1. amorphous 5:1:6 indium-gallium-zinc oxide, In atom (with a share of the trapped electrons; neighbours O at 2.08, 2.16 and 2.55 Å; nearest metal Zn at 2.50 Å; 3.32 Å from the defect) at an O vacancy holding one H (charge -1; as H on metal; the missing O was bonded to 3 In and 1 Zn; nearest metals Zn at 1.7 Å, In at 1.9 Å, In at 2.7 Å, Zn at 3.1 Å and In at 3.2 Å): r2SCAN meta-GGA (remark: a learned potential made the glass; metals trap two of the electrons, and in HSE06 such forms are almost never as stable as charge +1) excess s-electron population in the atomic sphere over that of the same atom in the absence of the defect 0.26
2. amorphous InGaZnO4 surface with 6.9 OH groups per nm², band of the antisymmetric C-H stretch of CH3 bonded to Sn (6 modes per cell) at the reacting site before the step O-SnMe3* + H2O → O-SnMe2(OH)* + CH4 (earlier: SnMe4 binds at O-H and loses Me as CH4), 1.2 nm² cell: rev-vdW-DF2 (remark: one small patch, and a learned potential made the glass) ⟨d⟩ of the stretching bonds 1.099 Å
3. tetragonal strontium titanate, substitutional platinum on the titanium site (Pt_Ti), net spin 0 μB at charge 0 and 1 μB at charge -1: DD-r2SCAN (remark: depends on the cell's size; may include a distortion of the host itself) charge-state transition level (0/−) referenced to the VBM 3.45 eV, charge-state transition level (0/−) under the CBM 0.30 eV
4. corundum (alumina), silicon-silicon pair (Si_Al–Si_Al), charge +1, spin 1/2, about C1 symmetry, nucleus: O with 3 Al at 1.80 to 1.91 Å, 2.3 Å from the atom with the most spin: r2SCAN on HSE06 geometries (remark: this charge is never the stable one) ¹⁷O C_Q 2.08 MHz, atomic spin population (Voronoi partitioning) 0.082 electrons
5. bixbyite indium oxide, substitutional gadolinium on the indium site (Gd_In), C2-symmetric In site, neutral: HSE06 hybrid DFT minimum principal value of the onsite force-constant tensor Φ_ii of the gadolinium atom 14.7 eV/Å², on-site force constant of Gd along the intermediate principal axis 17.8 eV/Å², Gd self-force constant along the stiffest principal axis 19.3 eV/Å²
6. Sb atom occupying an Ru site in amorphous Ru50Ta50, mean over sites: PBEsol on r2SCAN geometries (remark: not checked against measurements; a learned potential made the glass; only 2 sites gave a value) substitution energy with bulk Sb and bulk Ru as reference states 0.52 eV
7. pristine Ti(0001) surface, reaction CoCp(CO)2 → Co(C5H5)(CO)* + CO* (dissociative adsorption), 1.19 nm² cell: RPBE//r2SCAN+rVV10 (remark: r2SCAN+rVV10 missed its lab check on barriers; its electronic state is in doubt; r2SCAN+rVV10's magnetism here may be an artefact) apparent barrier referenced to separated reactants -4.31 eV, backward reaction barrier 0.03 eV
8. amorphous HfO2 film on a monolayer of WSe2, O atom (bonded to 3 Hf at 1.98 to 2.18 Å; 5.1 Å from the defect's centre; 3.3 Å into the amorphous HfO2 from the interface) at a Se vacancy with added 2 F (charge -1; spin moment 1 μB; 1.3 Å into the monolayer WSe2 from the interface) in a stack: HSE06 ΔSCF on HSE06+D3(BJ) geometries (remark: atoms' shifts narrowly missed their lab check; one small model of the interface; the mean of any spin-split line) defect-induced shift in the O 1s binding energy of the same atom -0.68 eV
9. a-In-Ga-O (cation ratio In:Ga = 2:1), In atom (with a share of the trapped electrons; neighbours O at 2.24, 2.24, 2.27, 2.35 and 2.36 Å; nearest metal In at 2.97 Å; 2.15 Å from the defect) at an O vacancy (charge 0; the missing O was bonded to 4 In; nearest metals In at 1.6 Å, In at 2.2 Å, In at 2.2 Å, In at 2.6 Å and In at 3.6 Å): HSE06 on r2SCAN geometries (remark: such values missed their lab check, which had only other elements; a learned potential made the glass; the sign means little, as η is near 1) ¹¹⁵In quadrupolar coupling constant C_Q -28 MHz, EFG asymmetry parameter η 0.83
10. W(110) with one W atom 2.2 Å below the surface replaced by Sc: r2SCAN+rVV10 on rescaled rev-vdW-DF2 geometries (remark: the same calculation in rev-vdW-DF2 missed its lab check on pure metals) ΔE_sub (Sc from Sc(s), W to W(s)) 0.29 eV, ΔE_seg (this site minus the equivalent site at 4.4 Å depth) 0.10 eV
11. amorphous 1:3:6 indium-gallium-zinc oxide, O atom (bonded to 1 Ga and 2 Zn; 2.85 Å from the defect) at interstitial H (charge +1; as a hydroxyl; nearest metals Zn at 2.5 Å, Zn at 2.5 Å, Zn at 2.6 Å, Ga at 3.1 Å and In at 3.6 Å): r2SCAN meta-GGA (remark: not checked against measurements; a learned potential made the glass; includes a lasting rearrangement of the glass; without the cell's charged background, about 0.2 eV higher per unit of positive charge; with the core hole its sign may differ) O 1s BE shift (initial state only) vs. mean O BE of the defect-free film 0.23 eV, defect-induced initial-state shift in the O 1s binding energy of the same atom 0.06 eV
12. amorphous In-Ga-Zn oxide (In:Ga:Zn = 2:1:2), 14 O atoms (those within 4 Å of the defect) at an O vacancy holding one H (charge -1; as H on metal; the missing O was bonded to 2 In and 2 Zn; nearest metals In at 2.0 Å, Zn at 2.0 Å, In at 2.1 Å, Zn at 2.3 Å and Ga at 3.4 Å): r2SCAN meta-GGA (remark: not checked against measurements; a learned potential made the glass; it may ionize in a larger cell; metals trap two of the electrons, and in HSE06 such forms are almost never as stable as charge +1; without the cell's charged background, about 0.2 eV higher per unit of positive charge) average initial-state O 1s core-level binding energy shift relative to the same atoms in the defect-free structure -0.13 eV
13. a-In-Ga-O (cation ratio In:Ga = 1:1), In atom (bonded to 5 O; 2.70 Å from the defect) at interstitial H (charge -1; as a hydroxyl; nearest metals Ga at 2.4 Å, In at 2.7 Å, In at 2.8 Å, Ga at 3.0 Å and Ga at 3.1 Å): LAK on r2SCAN geometries (remark: such values missed their lab check, which had only other elements; a learned potential made the glass; it may ionize in a larger cell; metals trap two of the electrons, and in HSE06 such forms are almost never as stable as charge +1) ¹¹⁵In quadrupolar coupling constant C_Q 251 MHz
14. interstitial hydrogen near the interface between amorphous ZrO2 and the underlying amorphous Al2O3, 0.3 Å into the amorphous Al2O3 from interface 2, bonded to 1 O at charge +1, bonded to 2 Zr at charge -1: HISS (remark: one site in one model; the H stays a proton, with its electrons on the stack's own atoms; its depth differs with its charge; the same calculation in HSE06 missed its lab check) effective correlation energy U_eff at charge state 0 -2.49 eV
15. HfSiO4 [I41/amd], N on O's site next to Si on Hf's site, in its lowest form at each charge: HSE06 hybrid DFT (remark: not checked against measurements) E_f(strained) − E_f(unstrained) for q = -1 at E_F = E_VBM, hydrostatic ΔV/V_0 = -1.5% -118 meV, E_f(strained) − E_f(unstrained) for q = -1 at E_F = E_VBM, hydrostatic ΔV/V_0 = +1.5% 78 meV, change in defect formation energy at -2% biaxial strain in the (001) plane for charge state -1, with the Fermi level at the VBM -615 meV, change in defect formation energy at +2% biaxial strain in the (001) plane for charge state -1, with the Fermi level at the VBM 348 meV, formation energy at -1% strain under [100] uniaxial stress relative to the unstrained crystal, charge state -1, energetically most favourable orientation, Fermi level at the valence band maximum -182 meV, formation energy at +1% strain under [100] uniaxial stress relative to the unstrained crystal, charge state -1, energetically most favourable orientation, Fermi level at the valence band maximum 25 meV
16. zinc-blende ZnS, substitutional silver on the zinc site (Ag_Zn), in its lowest form at each charge: DD-r2SCAN (remark: not checked against measurements) algebraically smallest eigenvalue of P_ij, the elastic dipole tensor, in the 0 charge state (positive if the crystal expands) 0.6 eV, median of the three elastic dipole tensor eigenvalues for the defect with charge 0 (positive when the crystal tends to expand) 4.5 eV, P_1 in the 0 charge state (elastic dipole principal values ordered P_1 ≥ P_2 ≥ P_3, positive for dilatation of the crystal) 4.5 eV